Calculated properties

| Formula | Symmetry | Functional | Rms displacement along one axis at 0 K (Na) [Å] | Rms displacement along one axis at 0 K (W) [Å] | Rms displacement along one axis at 0 K (Te) [Å] | Rms displacement along one axis at 0 K (O) [Å] |
|---|---|---|---|---|---|---|
| WNa2Te4O12 | #15 | r2SCAN meta-GGA | 0.070 | 0.031 | 0.036 | 0.062 |